DFT results

formula	space group	case	theory	remark	result
amorphous indium gallium zinc oxide with an atomic ratio of In:Ga:Zn = 1:2:1	-	O atom (bonded to 2 In and 1 Ga; 3.72 Å from the defect) at interstitial H (charge -1; as a hydroxyl; nearest metals Ga at 2.2 Å, Zn at 2.4 Å, Zn at 2.5 Å, Ga at 2.5 Å and Zn at 2.6 Å)	DFT-r2SCAN	not checked against measurements; a learned potential made the glass; metals trap two of the electrons, and in HSE06 such forms are almost never as stable as charge +1; includes a lasting rearrangement of the glass; without the cell's charged background, about 0.2 eV higher per unit of positive charge; with the core hole its sign may differ	initial-state oxygen 1s core-electron binding energy minus its mean value in the film without defects -0.78 eV; initial-state contribution to the O 1s binding energy shift, referenced to the same atom with no defect present -0.30 eV
cyclo[C(CH2CO)CHCHCHCH]* fragmentation to cyclo[C(CH2)CHCHCHCH]* + CO* on the (100) surface of iridium	-	-	harmonic transition-state theory on RPBE//rev-vdW-DF2	-	log10 of the rate constant of the forward reaction in s⁻¹ at 200 °C 8.0; log10 of the rate constant of the forward reaction in s⁻¹ at 300 °C 9.1; log10 of the rate constant of the forward reaction in s⁻¹ at 400 °C 9.9; log10(k_rev/s⁻¹) at 300 °C, per site at unit coverages -3.7
Zr-doped rocksalt ZnO with Zr on 4.17% of cation sites and charge-compensating cation vacancies on 4.17%	-	σ = 0, single SQS configuration, Zn44Zr2O48	HSE06 on r2SCAN+rVV10 geometries	not checked against measurements	ΔE_v relative to wurtzite (anion alignment) -0.22 eV; lowest unoccupied level relative to that of the wurtzite phase, aligned at the anions 0.33 eV
amorphous indium gallium zinc oxide with an atomic ratio of In:Ga:Zn = 10:1:1	-	O atom (bonded to 4 In; 2.82 Å from the defect) at an O vacancy holding one H (charge -1; as H on metal; the missing O was bonded to 4 In; nearest metals In at 1.7 Å, In at 1.9 Å, In at 2.6 Å, In at 2.6 Å and In at 4.0 Å)	HSE06 on r2SCAN geometries	such values missed their lab check; a learned potential made the glass; it may ionize in a larger cell; metals trap two of the electrons, and in HSE06 such forms are almost never as stable as charge +1	electric quadrupole coupling constant C_Q of the O-17 nucleus 2.81 MHz
Ge4SeS3	P-1	Ba on Ge's site, an ordered alloy, on the 2i site with 3 S neighbours at a mean 2.44 Å, with the pure elements as reservoirs	rev-vdW-DF2 with HSE06 band edges	not checked against measurements	defect formation energy E^f for a mid-gap Fermi level -3.33 eV; thermodynamically stable charge state at E_F = E_VBM + E_g/2 0.00 e
reaction cyclo[C(CHCH)CHCHCHCH]* → CHCHCHCHCCHCH* on Ni/Si-terminated NiSi(010) (axes b < a < c)	-	-	rev-vdW-DF2	this method missed its lab check	energy barrier for the surface reaction from the adsorbed initial state 1.14 eV
the bcc Mo(110) / Mo-terminated A15 Mo3Al(001) junction	-	listed from the bottom up, matched at 14:4 surface cells, strained by up to 2.3%, close-packed rows parallel	DFT-r2SCAN	an idealized interface; the two crystals' first layers interlock; a lower structure may exist	Mo–Mo3Al interlayer spacing (Mo bottom, Mo3Al top) 0.45 Å
HfZrO4	Pc	Al on Zr's site next to W on Hf's site, polar orthorhombic phase, Hf and Zr in alternate (001) planes, charge -2, spin 3/2, about C1 symmetry, nucleus: Zr with 7 O at 2.02 to 2.41 Å, 3.06 Å from the atom with the most spin	r2SCAN on HSE06 geometries	-	integrated spin magnetization in the atom's Voronoi volume 0.084 electrons
amorphous indium gallium zinc oxide with an atomic ratio of In:Ga:Zn = 4:1:1	-	In atom (bonded to 5 O; 3.63 Å from the defect) at an O vacancy holding one H (charge +1; as H on metal; the missing O was bonded to 4 In; nearest metals In at 2.1 Å, In at 2.3 Å, In at 2.5 Å, In at 2.6 Å and Ga at 3.3 Å)	DFT-r2SCAN	such values missed their lab check, which had only other elements; a learned potential made the glass; the sign means little, as η is near 1	C_Q (e²qQ/h) of ¹¹⁵In 203 MHz; EFG tensor asymmetry 0.91
reaction cyclo[CH2CH2CH2CHCHCH]* → chd* + H* on Al/Ru-terminated RuAl(110)	-	chd: 1,3-cyclohexadiene	rev-vdW-DF2	not checked against measurements	reaction energy with each species adsorbed separately -0.37 eV
amorphous GeO2	-	one Ar atom, at one cell's bottleneck, in a ring of 7 Ge and 7 O atoms, centred 2.11 Å from the nearest atom of the undisturbed glass, closest contact Ar to O 2.73 Å	r2SCAN+rVV10	not checked against measurements; a learned potential made the glass	permeation barrier (highest point on the lowest-barrier path through the glass, relative to the free gas) 0.74 eV; migration energy E_m (deepest site to the peak of the lowest-barrier path across the glass) 0.97 eV; ΔZPE (permeation barrier) 0.02 eV
tungsten semicarbide	P-31m	Ga on the C site, most favorable crystallographically distinct site, rich conditions limited only by the pure elements or spontaneous vacancies, no other intermetallics or compounds included	RPBE on r2SCAN geometries	not checked against measurements	Ga impurity formation energy in the W-rich limit, referenced to bulk Ga 4.70 eV; Ga impurity formation energy in the C-rich limit, referenced to bulk Ga 4.80 eV
amorphous InGaZnO4 with a surface OH density of 6.9 nm⁻²	-	band of the symmetric C-H stretch of CH3 bonded to Si (the lower in wavenumber of 2 such; one mode per cell) at the reacting site after the step O-H* + O-SiMe2(NMe2)* → (O)2SiMe2* + HNMe2 (earlier: SiMe2(NMe2)2 binds at O-H and loses NMe2 as HNMe2), supercell cross-section 1.2 nm²	r2SCAN+rVV10	not checked against measurements; one small patch, and a learned potential made the glass; the product may have lower forms	infrared intensity per cell for polarization perpendicular to the surface 1.0 km/mol
elemental silver	Fm-3m	pure shear stress on the (111) plane in the [1-10] direction	DFT-r2SCAN	-	shear-induced dilatation at 1.4% shear strain 0.0 %; shear-induced dilatation at 3.5% shear strain 0.0 %; shear-induced dilatation at 7% shear strain 0.1 %; shear-induced dilatation at 10.5% shear strain 0.3 %; shear-induced dilatation at 12.2% shear strain 0.4 %; shear-induced dilatation at 14% shear strain 0.4 %
cubic indium(III) phosphide	F-43m	antisite In on the P sublattice, charge 0, spin 1, about C3v symmetry, nucleus: In with 4 P at 2.54 to 2.56 Å, 6.56 Å from the atom with the most spin, mean of 3 alike	DFT-HSE06	the isotropic part lacks core polarization	A(¹¹⁵In) principal value (smallest in magnitude) 13.0 MHz; principal ¹¹⁵In hyperfine coupling constant of intermediate magnitude 13.3 MHz; largest-magnitude principal value of the ¹¹⁵In hyperfine tensor 19.4 MHz
C	Fd-3m	Zn on C's site, charge 0, spin 1, about C2v symmetry, nucleus: C with 4 C at 1.53 to 1.55 Å, 4.53 Å from the atom with the most spin, mean of 4 alike	DFT-HSE06	-	smallest-magnitude principal component of the carbon-13 HFC tensor 4.28 MHz; ¹³C hyperfine tensor eigenvalue with the second-largest absolute value 4.33 MHz; principal ¹³C hyperfine coupling constant of largest magnitude 7.76 MHz; core polarisation term of the ¹³C isotropic HFCC -1.02 MHz
amorphous In-Ga-Zn oxide (In:Ga:Zn = 2:3:1)	-	O atom (bonded to 2 Ga; 3.46 Å from the defect) at interstitial H (charge -1; as a hydroxyl; nearest metals Ga at 2.3 Å, Zn at 2.5 Å, In at 2.6 Å, Ga at 3.1 Å and In at 3.1 Å)	LAK on r2SCAN geometries	such values missed their lab check; a learned potential made the glass; metals trap two of the electrons, and in HSE06 such forms are almost never as stable as charge +1; includes a lasting rearrangement of the glass	electric quadrupole coupling constant C_Q of the O-17 nucleus -5.67 MHz
clean (10-10) surface of GaN	-	reaction C3H8(g) → CH(CH3)2* + H* (dissociative adsorption; CH(CH3)2 goes to the Ga atom and H to the N atom) at two top atoms that face each other across a trough (bare Ga and bare N), periodic surface cell, 1.32 nm²	r2SCAN+rVV10	this method missed its lab check on barriers	transition-state energy relative to the adsorbed state 0.81 eV; TS energy vs. separated reactants 0.31 eV; energy barrier of the reverse step 1.41 eV; effective energy barrier (largest climb from any state to any later state on the path) 0.81 eV
single interstitial Zn atom in a-Ti42Si8N50	-	relaxed from the largest voids, site-averaged	RPBE on r2SCAN geometries	the same calculation in r2SCAN missed its lab check; a learned potential made the glass; the glass settled further at some sites; other atoms move most in some hops; some hops don't start from their lowest state; single hops understate the barrier to diffusion	lowest single-hop migration barrier 1.78 eV; solution energy at the transition state of the lowest-barrier hop (bulk Zn reference) 2.56 eV
W(CH3)6* dissociation to W(CH2)(CH3)5* + H* on the (112) face of Si-terminated tetragonal WSi2 carrying 3.2 N(CH3)2 per nm²	-	cell cross-section 1.24 nm^2	rev-vdW-DF2	this method missed its lab check on clean surfaces' barriers	energy barrier for the surface reaction from the adsorbed initial state 1.39 eV; E_a,app (from the gas-phase reactant) 0.79 eV
AlPt	P2_13	isolated 1.22 nm thick (100) slab, 10 atomic layers, Al/Pt termination on both surfaces, each cut 0.92 Å above the next Al/Pt layer, ordered Cl adlayer on the top surface at 4.2 atoms/nm², T = 300 K, transport along the lower-conductance in-plane <100> direction	RPBE on rescaled r2SCAN geometries	not checked against measurements	width-normalized ballistic conductance at ΔE_F = -0.2 eV 5.43 G₀/nm; width-normalized ballistic conductance at ΔE_F = -0.1 eV 3.76 G₀/nm; width-normalized ballistic conductance at ΔE_F = +0.1 eV 4.59 G₀/nm; width-normalized ballistic conductance at ΔE_F = +0.2 eV 4.61 G₀/nm
hydroxylated hexagonal La2O3(0001), with 10.0 OH per nm²	-	surface O atom (bonded to H and 2 La; accepting an H bond from N; 0.1 Å above the adsorbate-free surface's top heavy atom) beside intact adsorbed aniline, coverage 0.83 per nm²	HSE06 ΔSCF on r2SCAN+rVV10 geometries	its lab check passed, but had no case like this; one of several forms of this termination; the surface is metastable, as it has a lower form; the substrate's O line converged slowly; a bond of the surface opens; a little less sure, as it converged slowly	O 1s binding energy shift relative to the substrate peak 2.51 eV
Cr-substituted GaN in the layered hexagonal phase, kept flat, with Cr at 8.33% cation-site occupancy	-	σ = 0, single SQS configuration, Ga44Cr4N48	r2SCAN+rVV10	the same calculation in HSE06 missed its lab check	computed E_gap (counting any defect levels) 1.0 eV
amorphous In-Zn-O with In:Zn = 1:2	-	O atom (bonded to 2 In and 2 Zn at 2.04 to 2.28 Å), quenched structure 5, no defects	HSE06 on r2SCAN geometries	such values missed their lab check; a learned potential made the glass	electric quadrupole coupling constant C_Q of the O-17 nucleus -2.97 MHz